PET-OMat-S (machine-learned potential) predicts that Sn substituting for P (site 6 of 7) in In5Al3P7As in R3m (1 in 28) has a substitution energy E_sub of 1.67 eV.
optB88-vdW predicts that a zinc substitutional on aluminum in AlBa2 in #139 (substituted fraction x = 1/9) (remark: doubtful: it includes the strain energy of another functional's geometry) has a substitution energy E_sub of -0.33 eV.
PET-MAD-S 1.6 (machine-learned potential) gives a cesium substitutional on rubidium (site 2 of 2) in Rb2Po3 in #9 (substituted fraction x = 1/12) a substitution energy E_sub of -0.06 eV.
SevenNet-l3i5 (machine-learned potential) predicts that Ag substituting for Ir (next to 1 Au and 6 La) in La6Ir2CoAu in R3 (1 in 6) has a substitution energy E_sub of 1.39 eV.
HSE gives a chlorine substitutional on selenium (next to 3 Ta) in a sheet of MoTaSe4 (substituted fraction x = 1/24) (remark: doubtful: it includes the strain energy of another functional's geometry) a substitution energy E_sub of -0.39 eV.
HSE predicts that an aluminum substitutional on tin in ordered AgSn0.5Si0.5Te2 in #42 (substituted fraction x = 1/4) (remark: doubtful: it includes the strain energy of another functional's geometry) has a substitution energy E_sub of 0.16 eV.
optB88-vdW gives a zinc substitutional on aluminum in Al2PtHf2 in #127 (substituted fraction x = 1/16) (remark: doubtful: it includes the strain energy of another functional's geometry) a substitution energy E_sub of 0.74 eV.
GGA-PBEsol predicts that a nickel substitutional on silicon in IrMnCrSi in #216 (substituted fraction x = 1/8) (remark: doubtful) has a substitution energy E_sub of 1.77 eV.
PET-OMAD-S (machine-learned potential) predicts that a carbon substitutional on nitrogen (next to 1 Ga and 3 In) in GaInNAs in #8 (substituted fraction x = 1/8) has a substitution energy E_sub of 1.98 eV.
GGA-PBEsol predicts that Pb substituting for Zn in ZnAl2O4 spinel in Fd-3m (1 in 4) has a substitution energy E_sub of 3.67 eV.
r2SCAN+SOC predicts that a tellurium substitutional on antimony (site 1 of 2) in Ga7As5Sb2 in #8 (substituted fraction x = 1/6) (remark: doubtful: it includes the strain energy of another functional's geometry) has a substitution energy E_sub of 0.38 eV.
SCAN+rVV10 gives a sulfur substitutional on tellurium in Sb2Se2Te in #166 (substituted fraction x = 1/7) (remark: doubtful: it includes the strain energy of another functional's geometry) a substitution energy E_sub of -0.21 eV.
GGA-PBEsol gives a cobalt substitutional on indium in InPd3 in #221 (substituted fraction x = 1/8) (remark: doubtful: a missing or small moment may come from starting with too little spin, or none) a substitution energy E_sub of 2.79 eV.
PET-OMat-S (machine-learned potential) predicts that a silicon substitutional on bismuth (site 2 of 2) in BiPd3 in #51 (substituted fraction x = 1/8) has a substitution energy E_sub of -0.55 eV.
HSE gives La substituting for Sr in SrPdSb in I41md (1 in 10) a substitution energy E_sub of -0.94 eV.
HSE predicts that a germanium substitutional on gallium (site 4 of 4) in Ga4HgSb4Se in #160 (substituted fraction x = 1/16) (remark: doubtful: it includes the strain energy of another functional's geometry) has a substitution energy E_sub of 1.35 eV.
r2SCAN+SOC gives a bismuth substitutional on tin in SnLa3O3 in #12 (substituted fraction x = 1/4) (remark: doubtful: it includes the strain energy of another functional's geometry) a substitution energy E_sub of -0.85 eV.
r²SCAN predicts that a niobium substitutional on iron in GaCo2Fe in #225 (substituted fraction x = 1/8) has a substitution energy E_sub of 0.01 eV.
r²SCAN gives a phosphorus substitutional on lead (3-fold site) in minium (lead tetroxide) (substituted fraction x = 1/12) a substitution energy E_sub of -0.48 eV.
DFT-LDA predicts that a manganese substitutional on tellurium in hexagonal gallium(II) telluride (substituted fraction x = 1/16) (remark: doubtful: it includes the strain energy of another functional's geometry) has a substitution energy E_sub of 3.78 eV.
r2SCAN+rVV10 predicts that a strontium substitutional on titanium in Heusler AlCo2Ti (substituted fraction x = 1/8) has a substitution energy E_sub of 5.50 eV.
PET-OMat-S (machine-learned potential) gives P substituting for Se (site 4 of 4) in Ta3MnSe8 in Imm2 (1 in 16) (remark: not the ground state; doubtful: it includes the strain energy of another functional's geometry) a substitution energy E_sub of 0.75 eV.
r2SCAN+rVV10 gives a niobium substitutional on silicon in lanthanum monosilicate (La2SiO5) in #14 (substituted fraction x = 1/4) (remark: doubtful: it includes the strain energy of another functional's geometry) a substitution energy E_sub of 2.67 eV.
MACE-MPA-0+D3(BJ) (machine-learned potential) predicts that a selenium substitutional on oxygen (site 1 of 3) in bismuth orthoborate (BiBO3) in #14 (substituted fraction x = 1/24) has a substitution energy E_sub of 4.20 eV.